CoAlGe [P4/nmm] by r2SCAN+rVV10 -> magnetization M 0.2 Bohr magnetons per atom
LaAg4 [I4/mmm] by r²SCAN -> ρλ along the c-axis 19.97 10⁻¹⁶ Ω m²
MgCdRh₂Ge [Cm] by PET-OMat-S (machine-learned potential) -> volume 18 Å³/atom
Ga₇P₃As₄ [R3m] by GAM (remark: doubtful: it includes the strain energy of another functional's geometry) -> formation enthalpy -0.3 eV atom⁻¹
SnGe₄C [P3m1] by GGA-PBEsol -> second-order elastic constant C33 156.3 GPa, second-order elastic constant C44 34.19 GPa, νH 0.284, theoretical Vickers hardness (Hv, empirical model) 5.297 GPa, polycrystalline longitudinal sound velocity 4.566 km/s, isotropic aggregate VS 2.510 km/s
PbHgSSe [P6₃mc], at 1 GPa by LDA -> wavenumber of the lowest-lying optical phonon at the Brillouin zone centre (negative if imaginary) 12.00 cm⁻¹
Co₄Ir₂Ni₃ [C2/m] by PET-OMat-S (machine-learned potential) -> K0 146 GPa
Sc₄InC₂S [P6̄m2] by PET-MAD-S 1.6 (machine-learned potential) (remark: without LO-TO splitting) -> top zone-centre optical mode 559 cm⁻¹
LiAg3O2 [Amm2] by HSE -> directional harmonic mean hole mass ⟨1/mh*⟩⁻¹ 0.460 m₀, maximum phonon frequency at Γ (simulation cell) 588.8 cm⁻¹
RuIr₇ [Fm3̄m] by GGA-PBEsol -> polycrystalline longitudinal sound velocity 5.764 km/s, isotropic aggregate VS 3.400 km/s, Debye characteristic temperature from elastic data 465.9 K
Pb2Sn2S3Se [R-3m], -4.5% uniaxial strain along [0001] by GGA-PBEsol (remark: without LO-TO splitting) -> top zone-centre optical mode 231 cm⁻¹
Sc₂SiGe [Amm2], +3.38% shear, axes [010] and [001] by PET-OMAD-S (machine-learned potential) (remark: without LO-TO splitting) -> top zone-centre optical mode 340 cm⁻¹
W₃Fe [R3̄m] by r²SCAN -> cell length a 4.395 Å, c 10.72 Å, calculated density 16.87 g/cm3, mean nearest-neighbour (NN) spacing 2.675 Å
Zn₃In₂O₆ [R3m] by HSE -> formation enthalpy -1.5 eV atom⁻¹
Pd2Ge [I4/mmm] by r2SCAN+SOC -> formation enthalpy -0.4 eV atom⁻¹
WSi₂C₃ [P6₃mc] by HSE12+SOC -> electronic density of states near the Fermi level (within about 0.4 eV) 0.190 states/eV per atom